First-principles data

* HfZrNiP (space group P2$_{1}$/m): DFT-r2SCAN electrons per atom (filled shells, Hf 5d) 3.1, band centre from the Fermi level (filled shells, Hf 5d) -2.37 eV, electrons per atom (filled shells, Zr 4d) 3.2, band centre from the Fermi level (filled shells, Zr 4d) -2.17 eV, electrons per atom (filled shells, Ni 3d) 8.8, band centre from the Fermi level (filled shells, Ni 3d) -2.45 eV
* (C$_{6}$H$_{8}$N$_{2}$)(C$_{6}$I$_{2}$F$_{4}$) (space group P-1): r²SCAN+rVV10 electrons per atom (filled shells, C 2p) 2.6, band centre from the valence band top (filled shells, C 2p) -5.28 eV, electrons per atom (filled shells, H 1s) 0.7, band centre from the valence band top (filled shells, H 1s) -5.40 eV, electrons per atom (filled shells, N 2p) 3.6, band centre from the valence band top (filled shells, N 2p) -4.11 eV
* LaPtAl$_{6}$ (space group P4/mmm): DFT-r2SCAN electrons per atom (filled shells, La 5d) 2.2, band centre from the Fermi level (filled shells, La 5d) -2.47 eV, electrons per atom (filled shells, La 4f) 0.2, band centre from the Fermi level (filled shells, La 4f) -1.39 eV, electrons per atom (filled shells, Pt 5d) 9.0, band centre from the Fermi level (filled shells, Pt 5d) -4.66 eV
* K6CuF12 (space group R-3): DFT-r2SCAN electrons per atom (filled shells, K 3p) 6.0, band centre from the valence band top (filled shells, K 3p) -10.28 eV, electrons per atom (filled shells, Cu 3d) 8.7, band centre from the valence band top (filled shells, Cu 3d) -2.89 eV, electrons per atom (filled shells, F 2p) 5.6, band centre from the valence band top (filled shells, F 2p) -1.94 eV
* Ca$_{2}$LaCu$_{2}$Zn$_{2}$Si$_{4}$ (space group Immm): DFT-r2SCAN electrons per atom (filled shells, La 5d) 2.3, band centre from the Fermi level (filled shells, La 5d) -2.51 eV, electrons per atom (filled shells, La 4f) 0.2, band centre from the Fermi level (filled shells, La 4f) -1.76 eV, electrons per atom (filled shells, Cu 3d) 9.7, band centre from the Fermi level (filled shells, Cu 3d) -3.47 eV
* Ra$_{2}$EuSbO$_{6}$ (space group Fm-3m): DFT-r2SCAN electrons per atom (filled shells, Eu 5d) 1.4, band centre from the valence band top (filled shells, Eu 5d) -3.07 eV, electrons per atom (filled shells, Eu 4f) 6.2, band centre from the valence band top (filled shells, Eu 4f) -1.00 eV, electrons per atom (filled shells, Sb 5s) 0.7, band centre from the valence band top (filled shells, Sb 5s) -7.58 eV
* CsRbPuBr$_{6}$ (space group Cc): r²SCAN+U electrons per atom (filled shells, Cs 5p) 6.0, band centre from the valence band top (filled shells, Cs 5p) -6.61 eV, electrons per atom (filled shells, Rb 4p) 6.0, band centre from the valence band top (filled shells, Rb 4p) -9.52 eV, electrons per atom (filled shells, Pu 6d) 2.3, electrons per atom (filled shells, Pu 5f) 4.9
* La$_{2}$Ni$_{4}$PdSb$_{3}$ (space group P-4m2): DFT-r2SCAN electrons per atom (filled shells, La 5d) 2.3, band centre from the Fermi level (filled shells, La 5d) -2.57 eV, electrons per atom (filled shells, La 4f) 0.2, band centre from the Fermi level (filled shells, La 4f) -1.77 eV, electrons per atom (filled shells, Ni 3d) 9.0, band centre from the Fermi level (filled shells, Ni 3d) -1.67 eV
* La2Ni4Ga3Ge (space group P-4m2): DFT-r2SCAN electrons per atom (filled shells, Ge 4p) 2.9, band centre from the Fermi level (filled shells, Ge 4p) -3.21 eV
* LuZrGe$_{4}$ (space group Amm2): DFT-r2SCAN electrons per atom (filled shells, Lu 5d) 2.4, band centre from the Fermi level (filled shells, Lu 5d) -2.98 eV, electrons per atom (filled shells, Lu 4f) 14, band centre from the Fermi level (filled shells, Lu 4f) -4.74 eV, electrons per atom (filled shells, Zr 4d) 3.2, band centre from the Fermi level (filled shells, Zr 4d) -2.44 eV
* C$_{13}$H$_{13}$ClN$_{4}$O (space group P-1): r²SCAN+rVV10 electrons per atom (filled shells, C 2p) 2.7, band centre from the valence band top (filled shells, C 2p) -5.20 eV, electrons per atom (filled shells, H 1s) 0.7, band centre from the valence band top (filled shells, H 1s) -5.81 eV, electrons per atom (filled shells, O 2p) 4.6, band centre from the valence band top (filled shells, O 2p) -3.46 eV
* TiV2Ga (space group Cmcm): DFT-r2SCAN electrons per atom (filled shells, Ti 3d) 2.9, band centre from the Fermi level (filled shells, Ti 3d) -1.28 eV, electrons per atom (filled shells, V 3d) 4.0, band centre from the Fermi level (filled shells, V 3d) -1.45 eV, electrons per atom (filled shells, Ga 4s) 1.2, band centre from the Fermi level (filled shells, Ga 4s) -6.71 eV
* InSn2S3 (space group Immm): DFT-r2SCAN electrons per atom (filled shells, S 3p) 4.6, band centre from the Fermi level (filled shells, S 3p) -3.87 eV
* Ca$_{4}$CrCo$_{2}$C$_{5}$ (space group C2/m): DFT-r2SCAN electrons per atom (filled shells, Cr 3d) 5.0, band centre from the Fermi level (filled shells, Cr 3d) -1.99 eV, electrons per atom (filled shells, Co 3d) 8.0, band centre from the Fermi level (filled shells, Co 3d) -1.39 eV, electrons per atom (filled shells, C 2p) 3.5, band centre from the Fermi level (filled shells, C 2p) -4.44 eV
* MgPdPt6 (space group P4/mmm): DFT-r2SCAN electrons per atom (filled shells, Pd 4d) 9.3, band centre from the Fermi level (filled shells, Pd 4d) -2.70 eV, electrons per atom (filled shells, Pt 5d) 9.0, band centre from the Fermi level (filled shells, Pt 5d) -3.33 eV
* ScNiRhAl (space group F-43m): DFT-r2SCAN electrons per atom (filled shells, Sc 3d) 1.9, band centre from the Fermi level (filled shells, Sc 3d) -2.80 eV, electrons per atom (filled shells, Ni 3d) 8.9, band centre from the Fermi level (filled shells, Ni 3d) -2.13 eV, electrons per atom (filled shells, Rh 4d) 8.4, band centre from the Fermi level (filled shells, Rh 4d) -3.07 eV
* LiFeInF$_{6}$ (space group P4$_{2}$nm): r²SCAN+U electrons per atom (filled shells, Fe 3d) 6.1, band centre from the valence band top (filled shells, Fe 3d) -3.23 eV, electrons per atom (filled shells, In 5s) 0.4, band centre from the valence band top (filled shells, In 5s) -7.72 eV, electrons per atom (filled shells, In 5p) 0.5, band centre from the valence band top (filled shells, In 5p) -6.14 eV
* K$_{4}$Ti$_{4}$OI$_{12}$ (space group Cm): r²SCAN+U+rVV10 electrons per atom (filled shells, I 5p) 5.5, band centre from the valence band top (filled shells, I 5p) -2.33 eV
* LaCuSi (space group Immm): DFT-r2SCAN electrons per atom (filled shells, Si 3p) 3.1, band centre from the Fermi level (filled shells, Si 3p) -2.45 eV
* Zr6Pt2P (space group P-62m): DFT-r2SCAN electrons per atom (filled shells, Zr 4d) 3.1, band centre from the Fermi level (filled shells, Zr 4d) -1.87 eV, electrons per atom (filled shells, Pt 5d) 8.8, band centre from the Fermi level (filled shells, Pt 5d) -3.93 eV, electrons per atom (filled shells, P 3p) 3.7, band centre from the Fermi level (filled shells, P 3p) -4.12 eV
* Re$_{2}$O$_{3}$(PO$_{4}$)$_{2}$ (space group Pnma): DFT-r2SCAN electrons per atom (filled shells, Re 5d) 4.1, band centre from the valence band top (filled shells, Re 5d) -6.30 eV, electrons per atom (filled shells, P 3p) 1.0, band centre from the valence band top (filled shells, P 3p) -7.49 eV, electrons per atom (filled shells, O 2p) 4.9, band centre from the valence band top (filled shells, O 2p) -5.26 eV
* C$_{7}$H$_{4}$OBr$_{2}$ (space group P2$_{1}$/m): r²SCAN+rVV10 electrons per atom (filled shells, Br 4p) 5.0, band centre from the valence band top (filled shells, Br 4p) -2.85 eV
* Zn$_{4}$MnTe$_{5}$ (space group I-4): r²SCAN+rVV10 electrons per atom (filled shells, Zn 3d) 10, band centre from the valence band top (filled shells, Zn 3d) -6.86 eV, electrons per atom (filled shells, Mn 3d) 5.4, band centre from the valence band top (filled shells, Mn 3d) -3.05 eV, electrons per atom (filled shells, Te 5s) 1.9, band centre from the valence band top (filled shells, Te 5s) -11.09 eV
* YRhPd2Ga4 (space group R-3m): DFT-r2SCAN electrons per atom (filled shells, Y 4d) 2.0, band centre from the Fermi level (filled shells, Y 4d) -2.22 eV, electrons per atom (filled shells, Rh 4d) 8.4, band centre from the Fermi level (filled shells, Rh 4d) -2.94 eV, electrons per atom (filled shells, Pd 4d) 9.2, band centre from the Fermi level (filled shells, Pd 4d) -3.82 eV
* Pd$_{5}$CuZn$_{6}$ (space group Cmmm): DFT-r2SCAN electrons per atom (filled shells, Pd 4d) 9.6, band centre from the Fermi level (filled shells, Pd 4d) -3.43 eV, electrons per atom (filled shells, Cu 3d) 9.8, band centre from the Fermi level (filled shells, Cu 3d) -3.27 eV, electrons per atom (filled shells, Zn 3d) 10, band centre from the Fermi level (filled shells, Zn 3d) -7.60 eV
* AgMnAuO$_{4}$ (space group Imma): r²SCAN+U electrons per atom (filled shells, Ag 4d) 9.8, band centre from the valence band top (filled shells, Ag 4d) -2.03 eV, electrons per atom (filled shells, Mn 3d) 4.8, band centre from the valence band top (filled shells, Mn 3d) -4.27 eV, electrons per atom (filled shells, Au 5d) 8.9, band centre from the valence band top (filled shells, Au 5d) -4.61 eV
* La$_{2}$RuZn (space group Amm2): DFT-r2SCAN electrons per atom (filled shells, Zn 3d) 9.9, band centre from the Fermi level (filled shells, Zn 3d) -7.31 eV
* MgV$_{2}$O$_{2}$F$_{6}$ (space group P1): r²SCAN+U electrons per atom (filled shells, V 3d) 2.9, band centre from the valence band top (filled shells, V 3d) -3.63 eV, electrons per atom (filled shells, O 2p) 4.7, band centre from the valence band top (filled shells, O 2p) -3.85 eV, electrons per atom (filled shells, F 2p) 5.7, band centre from the valence band top (filled shells, F 2p) -4.34 eV
* V3CoNi2 (space group P4/mmm): DFT-r2SCAN electrons per atom (filled shells, V 3d) 4.0, band centre from the Fermi level (filled shells, V 3d) -1.95 eV, electrons per atom (filled shells, Co 3d) 7.8, band centre from the Fermi level (filled shells, Co 3d) -2.26 eV, electrons per atom (filled shells, Ni 3d) 8.8, band centre from the Fermi level (filled shells, Ni 3d) -2.47 eV
* Ba$_{3}$Th$_{2}$UN$_{6}$ (space group C2/m): DFT-r2SCAN electrons per atom (filled shells, Ba 5p) 5.9, band centre from the Fermi level (filled shells, Ba 5p) -13.80 eV, electrons per atom (filled shells, Th 6d) 1.8, band centre from the Fermi level (filled shells, Th 6d) -3.01 eV, electrons per atom (filled shells, Th 5f) 0.6, band centre from the Fermi level (filled shells, Th 5f) -2.33 eV
* Ni$_{14}$RuGa (space group Amm2): DFT-r2SCAN electrons per atom (filled shells, Ga 4p) 2.6, band centre from the Fermi level (filled shells, Ga 4p) -4.49 eV
* Sc$_{2}$WRu$_{3}$ (space group P-3m1): DFT-r2SCAN electrons per atom (filled shells, Sc 3d) 1.8, band centre from the Fermi level (filled shells, Sc 3d) -2.73 eV, electrons per atom (filled shells, W 5d) 4.7, band centre from the Fermi level (filled shells, W 5d) -3.47 eV, electrons per atom (filled shells, Ru 4d) 7.4, band centre from the Fermi level (filled shells, Ru 4d) -2.89 eV